According to HSE06, InLaMnTe₃ (Pnma, No. 62) has a computed least direct gap of 1.70 eV and a computed band gap with spin-orbit coupling of 1.62 eV.